Calculated properties

compound; space group; case; functional; remark; result
an extra Cu atom in amorphous HfO2; -; charge 0, mean over cells' lowest sites; r²SCAN; "not checked against measurements; a learned potential made the glass; charge or spin leaves the guest in some cells; the glass settled further in some cells"; "solution energy (against bulk Cu) 2.45 eV; solution energy (against a free Cu atom) -1.44 eV"
titanium mononitride; No. 225; Co at the Ti position (Co_Ti), rich limits set by the pure elements or spontaneous vacancies, ignoring other compounds; optB86b-vdW on r2SCAN geometries; not checked against measurements; "solution energy (Ti-rich, Co from bulk Co) 3.32 eV; solution energy (N-rich, Co from bulk Co) 0.81 eV"
amorphous Ga2O3; -; one He atom, at one cell's lowest site, centred 2.43 Å from the nearest atom of the undisturbed glass, closest contact He to O 2.50 Å; r2SCAN on r2SCAN+rVV10 geometries; "not checked against measurements; a learned potential made the glass"; solution energy (from the free gas, negative if bound) 0.17 eV
tungsten mononitride; No. 221; interstitial Ru atom (Ruᵢ); optB86b-vdW on r2SCAN geometries; not checked against measurements; solution energy (against bulk Ru) 1.70 eV
titanium silicocarbide; No. 194; W at the Si position (W_Si); optB86b-vdW on r2SCAN geometries; not checked against measurements; solution energy (against bulk W and bulk Si) 2.26 eV
Si₄₆N₃₂C₂₆H₂₈ model of a-SiCN:H at 21 at% H; -; one HF molecule, at one cell's lowest site, centred 2.07 Å from the nearest atom of the undisturbed glass, closest contact H to N 1.44 Å; r2SCAN+rVV10; "not checked against measurements; the glass is a bond-switching model; for the intact gas, which may also react with the glass"; "solution energy (from the free gas, negative if bound) -0.95 eV; zero-point correction to the solution energy 0.03 eV"
Ti2N; P42/mnm; Ge on N's site, rich limits set by the pure elements or spontaneous vacancies, ignoring other compounds; PBEsol on r2SCAN geometries; not checked against measurements; "solution energy (Ti-rich, Ge from bulk Ge) 1.72 eV; solution energy (N-rich, Ge from bulk Ge) 6.14 eV"
an extra Mo atom in amorphous Nb2O5; -; charge +6, Fermi level at mid-gap, mean over cells' lowest sites; HSE06 on r2SCAN geometries; "not checked against measurements; a learned potential made the glass"; solution energy (against a free Mo atom) -11.35 eV
ruthenium interstitial in amorphous Ru₅₀Zr₅₀; -; relaxed from the largest voids, mean over sites; RPBE on r2SCAN geometries; "not checked against measurements; a learned potential made the glass"; "solution energy (against bulk Ru) -0.06 eV; solution energy at the easiest hop's saddle (against bulk Ru) 1.01 eV"
amorphous phase of SiO₂; -; one Kr atom, at one cell's lowest site, centred 3.54 Å from the nearest atom of the undisturbed glass, closest contact Kr to O 3.55 Å; r2SCAN on r2SCAN+rVV10 geometries; "not checked against measurements; a learned potential made the glass"; solution energy (from the free gas, negative if bound) -0.12 eV
Ti2CN; I41/amd; Cu on N's site, an ordered alloy; optB86b-vdW on r2SCAN geometries; not checked against measurements; solution energy (against bulk Cu and N2) 5.78 eV
AlIr; No. 221; interstitial N atom (Nᵢ), most stable site, N taken from N2 gas; r2SCAN+rVV10 on rescaled r2SCAN geometries; "not checked against measurements; the real crystal is probably full of vacancies, unlike this ideal one"; "solution energy (without zero-point energy) 3.26 eV; solution energy (with zero-point energy from r2SCAN) 3.28 eV"